* Ti3Ta2NbRu6 (space group I4/mmm), neutral Ta on the Ti site (site 1 of 2), simulation box of 24 atoms: GGA-PBEsol density of electronic states g(E) within roughly 0.4 eV on either side of the Fermi level 1.151 states/eV per atom
* Y6CuSe3S2 (space group C2/m): HISS density of electronic states g(E) within roughly 0.4 eV on either side of the Fermi level 0.291 states/eV per atom